Computed values

Calculations on an O atom (neighbours Ga at 1.85 Å (which has 4 O), Ga at 1.92 Å (5 O), Ga at 1.95 Å (4 O); 3.72 Å from the defect) at interstitial H (charge -1; as H on metal; nearest metals In at 1.9 Å, Ga at 1.9 Å, Zn at 2.6 Å, Ga at 2.8 Å and Zn at 3.1 Å) in amorphous phase of In-Ga-Zn-O with 1:4:1 cation stoichiometry with HSE06 on r2SCAN geometries (remark: such values missed their lab check; a learned potential made the glass; usually not the lowest form at this charge; includes a lasting rearrangement of the glass) yield an oxygen-17 quadrupolar coupling C_Q of 3.71 MHz and an EFG asymmetry parameter η of 0.05.

With LAK on r2SCAN geometries, we obtain for an O atom (bonded to 1 In and 2 Ga; 2.99 Å from the defect) at an O vacancy (charge 0; the missing O was bonded to 2 In and 1 Zn; nearest metals In at 1.7 Å, In at 1.9 Å, Zn at 2.0 Å, Zn at 2.9 Å and Ga at 3.6 Å) in amorphous phase of In-Ga-Zn-O with 2:1:2 cation stoichiometry (remark: such values missed their lab check; a learned potential made the glass) an oxygen-17 quadrupolar coupling C_Q of 4.02 MHz.

Calculations on an O atom (bonded to 3 Ga; to 2 Ga without the defect; 3.37 Å from the defect) at an O vacancy (charge +2; the missing O was bonded to 3 Ga; nearest metals Ga at 1.6 Å, Ga at 2.0 Å, Ga at 2.1 Å, In at 2.9 Å and Ga at 3.6 Å) in amorphous In-Ga oxide (In:Ga = 1:5) with LAK on r2SCAN geometries (remark: such values missed their lab check; a learned potential made the glass) yield an oxygen-17 quadrupolar coupling C_Q of 4.41 MHz.

With DFT (r2SCAN), we obtain for an O atom (bonded to 3 Ga; 2.78 Å from the defect) at an O vacancy holding one H (charge +1; as H on metal; the missing O was bonded to 2 Ga and 1 Zn; nearest metals Ga at 2.0 Å, Ga at 2.0 Å, Zn at 2.6 Å, Ga at 3.1 Å and Ga at 3.3 Å) in amorphous Ga-Zn-O with Ga:Zn = 5:1 (remark: such values missed their lab check; a learned potential made the glass) an oxygen-17 quadrupolar coupling C_Q of 4.99 MHz and an EFG asymmetry parameter η of 0.88.

With HSE06 on r2SCAN geometries, we obtain for an O atom (bonded to 3 Ga at 1.86 to 1.90 Å) in amorphous Ga-Zn-O with Ga:Zn = 1:1 (pristine, quenched model 6) (remark: such values missed their lab check; a learned potential made the glass) an oxygen-17 quadrupolar coupling C_Q of 5.90 MHz.

With HSE06 on r2SCAN geometries, we obtain for an O atom (bonded to 3 In and 1 Ga; 2.85 Å from the defect) at an O vacancy holding one H (charge -1; as H on metal; the missing O was bonded to 2 In and 2 Ga; nearest metals Ga at 2.3 Å, In at 2.3 Å, Ga at 2.5 Å, In at 2.7 Å and Ga at 2.8 Å) in amorphous In-Ga-O with In:Ga = 1:1 (remark: such values missed their lab check; a learned potential made the glass; it may ionize in a larger cell; metals trap two of the electrons, and in HSE06 such forms are almost never as stable as charge +1) an oxygen-17 quadrupolar coupling C_Q of -3.52 MHz.

With DFT (r2SCAN), we obtain for an O atom (bonded to 3 In and 1 Zn; 2.82 Å from the defect) at interstitial H (charge -1; as a hydroxyl; nearest metals Zn at 2.1 Å, Zn at 2.4 Å, In at 2.7 Å, In at 2.8 Å and In at 2.9 Å) in amorphous In-Zn-O with In:Zn = 2:1 (remark: such values missed their lab check; a learned potential made the glass; it may ionize in a larger cell; metals trap two of the electrons, and in HSE06 such forms are almost never as stable as charge +1) an oxygen-17 quadrupolar coupling C_Q of -2.12 MHz and an EFG asymmetry parameter η of 0.65.

Calculations on an O atom (bonded to 1 Ga and 3 Zn; 3.98 Å from the defect) at an O vacancy holding one H (charge -1; as H on metal; the missing O was bonded to 1 Ga and 3 Zn; nearest metals Ga at 1.7 Å, Zn at 1.9 Å, Zn at 2.1 Å, Zn at 2.3 Å and Ga at 3.5 Å) in amorphous Ga-Zn oxide (Ga:Zn = 1:2) with LAK on r2SCAN geometries (remark: such values missed their lab check; a learned potential made the glass; metals trap two of the electrons, and in HSE06 such forms are almost never as stable as charge +1) yield an oxygen-17 quadrupolar coupling C_Q of -2.59 MHz.

Calculations on an O atom (bonded to 1 Ga and 2 Zn; to 2 Ga and 2 Zn without the defect; 2.65 Å from the defect) at an O vacancy (charge +2; the missing O was bonded to 2 Ga and 1 Zn; nearest metals Ga at 1.9 Å, Zn at 2.3 Å, Ga at 2.6 Å, Zn at 3.2 Å and Zn at 3.2 Å) in amorphous In-Ga-Zn oxide (In:Ga:Zn = 1:2:1) with DFT (r2SCAN) (remark: such values missed their lab check; a learned potential made the glass; the sign means little, as η is near 1) yield an oxygen-17 quadrupolar coupling C_Q of -4.41 MHz and an EFG asymmetry parameter η of 0.98.

With DFT (r2SCAN), we obtain for an O atom (bonded to 2 Ga and 2 Zn; 3.74 Å from the defect) at an O vacancy holding one H (charge +1; as H on metal; the missing O was bonded to 2 Ga and 1 Zn; nearest metals Ga at 1.7 Å, Zn at 1.8 Å, Ga at 3.0 Å, Zn at 3.3 Å and Ga at 3.5 Å) in amorphous Ga-Zn oxide (Ga:Zn = 2:1) (remark: such values missed their lab check; a learned potential made the glass) an oxygen-17 quadrupolar coupling C_Q of -2.61 MHz and an EFG asymmetry parameter η of 0.75.

With DFT (r2SCAN), we obtain for an O atom (bonded to 3 In and 1 Zn; 3.40 Å from the defect) at interstitial H (charge +1; as a hydroxyl; nearest metals Ga at 2.4 Å, Ga at 2.5 Å, Ga at 2.6 Å, In at 2.8 Å and Zn at 2.8 Å) in amorphous phase of In-Ga-Zn-O with 2:3:1 cation stoichiometry (remark: such values missed their lab check; a learned potential made the glass; the sign means little, as η is near 1) an oxygen-17 quadrupolar coupling C_Q of -1.86 MHz and an EFG asymmetry parameter η of 0.94.

With DFT (r2SCAN), we obtain for an O atom (bonded to 3 In at 2.05 to 2.06 Å) in amorphous In-Zn-O with In:Zn = 5:1 (pristine, quenched model 5) (remark: such values missed their lab check; a learned potential made the glass) an oxygen-17 quadrupolar coupling C_Q of 5.30 MHz and an EFG asymmetry parameter η of 0.17.

Calculations on an O atom (bonded to 2 In and 1 Ga; 3.09 Å from the defect) at an O vacancy with one H 2.2 Å away (charge -1; as H on metal; the missing O was bonded to 1 In, 1 Ga and 1 Zn; the metals nearest to the vacant site are In at 1.6 Å, Ga at 1.7 Å, Zn at 2.5 Å, Zn at 2.7 Å and Ga at 3.7 Å) in a-InGaZnO4 with DFT (r2SCAN) (remark: such values missed their lab check; a learned potential made the glass; metals trap two of the electrons, and in HSE06 such forms are almost never as stable as charge +1) yield an oxygen-17 quadrupolar coupling C_Q of 4.84 MHz and an EFG asymmetry parameter η of 0.33.

With DFT (r2SCAN), we obtain for an O atom (bonded to 2 Ga and 1 Zn; 3.74 Å from the defect) at interstitial H (charge +1; as a hydroxyl; nearest metals Zn at 2.2 Å, Zn at 2.4 Å, Ga at 2.4 Å, In at 2.7 Å and Zn at 2.8 Å) in amorphous phase of In-Ga-Zn-O with 1:3:6 cation stoichiometry (remark: such values missed their lab check; a learned potential made the glass) an oxygen-17 quadrupolar coupling C_Q of 3.88 MHz and an EFG asymmetry parameter η of 0.78.

With DFT (r2SCAN), we obtain for an O atom (bonded to 2 In and 1 Zn; 2.97 Å from the defect) at an O vacancy (charge +2; the missing O was bonded to 2 In and 2 Zn; nearest metals Zn at 2.1 Å, In at 2.2 Å, In at 2.3 Å, Zn at 2.4 Å and Zn at 3.2 Å) in amorphous phase of In-Ga-Zn-O with 5:1:6 cation stoichiometry (remark: such values missed their lab check; a learned potential made the glass) an oxygen-17 quadrupolar coupling C_Q of 4.78 MHz and an EFG asymmetry parameter η of 0.40.

With LAK on r2SCAN geometries, we obtain for an O atom (bonded to 1 In and 3 Zn; 2.77 Å from the defect) at interstitial H (charge +1; as a hydroxyl; nearest metals Zn at 2.3 Å, Zn at 2.4 Å, Zn at 2.5 Å, Zn at 2.6 Å and Zn at 3.1 Å) in amorphous In-Zn-O with In:Zn = 1:5 (remark: such values missed their lab check; a learned potential made the glass) an oxygen-17 quadrupolar coupling C_Q of 1.86 MHz.

Calculations on an O atom (bonded to 2 In and 2 Ga; 3.71 Å from the defect) at an O vacancy holding one H (charge +1; as H on metal; the missing O was bonded to 1 In and 3 Ga; nearest metals Ga at 1.9 Å, Ga at 1.9 Å, Ga at 2.2 Å, In at 2.3 Å and Ga at 3.4 Å) in amorphous In-Ga-O with In:Ga = 1:2 with HSE06 on r2SCAN geometries (remark: such values missed their lab check; a learned potential made the glass) yield an oxygen-17 quadrupolar coupling C_Q of -2.72 MHz.

With DFT (r2SCAN), we obtain for an O atom (bonded to 3 Ga at 1.83 to 1.98 Å) in a-Ga2O3 (pristine, quenched model 7) (remark: such values missed their lab check; a learned potential made the glass) an oxygen-17 quadrupolar coupling C_Q of 4.82 MHz and an EFG asymmetry parameter η of 0.47.

Calculations on an O atom (bonded to 2 In, 1 Ga and 1 Zn at 1.89 to 2.19 Å) in amorphous In-Ga-Zn oxide (In:Ga:Zn = 3:2:1) (defect-free, quenched sample 3) with DFT (r2SCAN) (remark: such values missed their lab check; a learned potential made the glass) yield an oxygen-17 quadrupolar coupling C_Q of 1.69 MHz and an EFG asymmetry parameter η of 0.28.

With LAK on r2SCAN geometries, we obtain for an O atom (bonded to 3 In and 1 Ga; 3.83 Å from the defect) at an O vacancy holding two H (charge +2; as one H on metal and a hydroxyl; the missing O was bonded to 1 In and 2 Zn; nearest metals Zn at 1.9 Å, Zn at 2.0 Å, In at 2.1 Å, In at 3.3 Å and Ga at 3.4 Å) in amorphous phase of In-Ga-Zn-O with 3:1:2 cation stoichiometry (remark: such values missed their lab check; a learned potential made the glass) an oxygen-17 quadrupolar coupling C_Q of -2.46 MHz.

With DFT (r2SCAN), we obtain for an O atom (bonded to 3 In and 1 Ga at 1.92 to 2.49 Å) in amorphous In-Ga-O with In:Ga = 3:1 (pristine, quenched model 8) (remark: such values missed their lab check; a learned potential made the glass) an oxygen-17 quadrupolar coupling C_Q of 2.70 MHz and an EFG asymmetry parameter η of 0.83.

Calculations on an O atom (bonded to 2 Ga and 2 Zn; 2.64 Å from the defect) at interstitial H (charge -1; as H on metal; nearest metals Zn at 1.6 Å, Ga at 1.9 Å, Ga at 2.7 Å, Zn at 2.7 Å and Zn at 3.6 Å) in amorphous phase of In-Ga-Zn-O with 1:3:2 cation stoichiometry with DFT (r2SCAN) (remark: such values missed their lab check; a learned potential made the glass; usually not the lowest form at this charge) yield an oxygen-17 quadrupolar coupling C_Q of 2.91 MHz and an EFG asymmetry parameter η of 0.45.

Calculations on an O atom (bonded to 2 In and 1 Zn; 3.57 Å from the defect) at an O vacancy (charge 0; the missing O was bonded to 3 In and 1 Zn; nearest metals In at 1.8 Å, In at 2.0 Å, Zn at 2.5 Å, In at 2.7 Å and In at 3.5 Å) in amorphous In-Zn-O with In:Zn = 1:3 with LAK on r2SCAN geometries (remark: such values missed their lab check; a learned potential made the glass; it may ionize in a larger cell) yield an oxygen-17 quadrupolar coupling C_Q of 4.52 MHz.

With LAK on r2SCAN geometries, we obtain for an O atom (bonded to 1 In and 2 Ga; 2.93 Å from the defect) at an O vacancy with one H 4.4 Å away (charge +1; as H on metal; the missing O was bonded to 1 In and 2 Ga; the metals nearest to the vacant site are Ga at 2.1 Å, Ga at 2.5 Å, In at 2.7 Å, In at 3.1 Å and Ga at 3.2 Å) in amorphous In-Ga oxide (In:Ga = 2:1) (remark: such values missed their lab check; a learned potential made the glass) an oxygen-17 quadrupolar coupling C_Q of 6.51 MHz.